First-principles data

trigonal Np2BiRb3O9 (P-3m1) by r2SCAN meta-GGA => effective mass of electrons 3.90 m_e
hexagonal CaSeHI (P6_3mc) by r²SCAN+rVV10 => mh (∥ ab) 1.3 m_e, hole effective mass along the c axis 2.6 m_e
cubic GaRhRuNb (F-43m) by r2SCAN meta-GGA => Nb 4d projected DOS at the Fermi level (states/eV per Nb atom) 0.86, Ru 4d projected DOS at the Fermi level (states/eV per Ru atom) 0.60, Rh 4d projected DOS at the Fermi level (states/eV per Rh atom) 0.72, Ga 4s projected DOS at the Fermi level (states/eV per Ga atom) 0.017, Ga 4p projected DOS at the Fermi level (states/eV per Ga atom) 0.21
orthorhombic MgCu2O4 (Imma) by HSE06 hybrid DFT => maximum absolute site-projected moment within Cu spheres 0.82 μ_B, maximum absolute site-projected moment within O spheres 0.28 μ_B
monoclinic ScCuSe2 (C2/m) by r²SCAN shifted to the HSE06 gap => n (λ = 589 nm, E nearly ⊥ bc) 3.59, refractive index along the b axis at 589 nm 3.76, n at 589 nm along the indicatrix axis 5° from the crystallographic c axis 3.94
tetragonal InPtIrZr (I-4m2) by r2SCAN meta-GGA => Ir–In nearest-neighbor distance 2.87 Å, Zr–Ir nearest-neighbor distance 2.87 Å, Zr–Pt nearest-neighbor distance 2.87 Å
orthorhombic C12H12NaO12Tb (C222_1) by r²SCAN+rVV10 => in-plane electron effective mass 2.3 m_e, electron effective mass for density of states calculations 3.1 m_e, CB effective density of states at room temperature 1.4e+20 cm^-3, spacing of the two lowest CBs 0.52 eV, hole effective mass 3.1 m_e, in-plane hole effective mass 2.0 m_e
cubic PbPtLuLi (F-43m) by r2SCAN meta-GGA => density of states at the Fermi level with spin-orbit coupling 0.005 per eV per atom
monoclinic CaBa2As2 (P2_1/c) by r²SCAN+rVV10 => Vzz at the Ca nucleus 1.19 ×10²¹ V/m², electric field gradient asymmetry η at the calcium nucleus 0.30, absolute value of the nuclear quadrupole coupling constant of calcium 1.17 MHz, highest nuclear quadrupole resonance frequency of calcium 0.249 MHz
FePtP (P4/nmm) by r2SCAN meta-GGA => density of states at the Fermi level with spin-orbit coupling 0.41 per eV per atom, atomisation energy per atom including spin-orbit effects 4.64 eV atom⁻¹
hexagonal HgKAs (P6_3/mmc) by r²SCAN+rVV10 => Hg–As nearest-neighbor distance 2.62 Å, K–As nearest-neighbor distance 3.58 Å
orthorhombic RhBr2Cl (Fddd) by r²SCAN+rVV10 => ΔEf -0.7 eV atom⁻¹
orthorhombic Zn5Rh6Fe (Immm) by r2SCAN meta-GGA => mean atoms-in-molecules (AIM) basin volume for Fe 10.0 Å^3, mean atoms-in-molecules (AIM) basin volume for Rh 16.2 Å^3, mean atoms-in-molecules (AIM) basin volume for Zn 10.4 Å^3
tetragonal CoCuK2F6 (P4/mmm) by r²SCAN+U => real dielectric function ε1(633 nm) 2.1, imaginary part of the relative permittivity at 633 nm 0.07
ScZn4Ga (P6/mmm) by r2SCAN meta-GGA => unscreened plasma energy of the conduction electrons 6.48 eV, minimum unscreened plasma energy over polarizations 5.95 eV, lowest plasmon frequency 13.49 eV, plasmonic quality factor −ε1/ε2 at 633 nm 0.44, total solar absorptance of an opaque surface 32 %, visible transmittance T_vis at a film thickness of 10 nm 20 %
triclinic NH4ZnBP2O8 (P-1) by r²SCAN+SOC => SOC-corrected r2SCAN band gap 5.66 eV
Zr4PdPt3 (Pm) by r2SCAN meta-GGA => imaginary dielectric function ε2 (interband only) at 0.5 eV 57, imaginary dielectric function ε2 (interband only) at 0.75 eV 38, imaginary dielectric function ε2 (interband only) at 1 eV 29, imaginary dielectric function ε2 (interband only) at 1.25 eV 26, imaginary dielectric function ε2 (interband only) at 1.5 eV 25, imaginary dielectric function ε2 (interband only) at 2 eV 20
monoclinic Sn3Ba2O8 (C2/m) by r2SCAN meta-GGA => elastic tensor component C11 142 GPa, elastic tensor component C12 58.9 GPa, elastic tensor component C13 80.3 GPa, elastic tensor component C22 184 GPa, elastic tensor component C23 96.6 GPa, elastic tensor component C33 178 GPa
tetragonal InPd6V (P4/mmm) by r2SCAN meta-GGA => g(EF) 0.57 per eV per atom
tetragonal PdMo2Ta3 (P4/mmm) by r2SCAN meta-GGA => mean atoms-in-molecules (AIM) basin volume for Ta 15.3 Å^3, mean atoms-in-molecules (AIM) basin volume for Mo 17.5 Å^3, mean atoms-in-molecules (AIM) basin volume for Pd 19.2 Å^3
monoclinic Li2MnFeB2O6 (Cc) by r²SCAN+U shifted to the HSE06 gap => n at 589 nm along the indicatrix axis 16° from the crystallographic c axis 1.73, index of refraction at 18° to the a-axis for a wavelength of 589 nm 1.77, refractive index along the b axis at 589 nm 1.78
CaPd2GaSi (P4/nmm) by r2SCAN meta-GGA (remark: metallic, and in good metals electrons carry most of the heat) => ratio of bulk to shear moduli (K/G) 3.57, longitudinal acoustic velocity 4.74 km/s, shear sound velocity 2.14 km/s, average speed of sound 2.42 km/s, Debye temperature TD 274 K, minimal lattice thermal conductivity (k_min) 0.73 W/m·K
tetragonal MoGdO4 (I4_1/amd) by r²SCAN+U => electron effective mass for density of states calculations 3.9 m_e, CB effective density of states at room temperature 1.9e+20 cm^-3, energy distance to the next-lowest conduction band with the same spin orientation 0.10 eV, hole effective mass 3.9 m_e, hole density-of-states effective mass 3.5 m_e, effective density of states in the valence band at room temperature 1.7e+20 cm^-3
rhombohedral BaCdSe2O8 (R-3) by r2SCAN meta-GGA => O 2p electron count per atom (filled states) 4.9, occupied O 2p band center relative to the valence band maximum -1.96 eV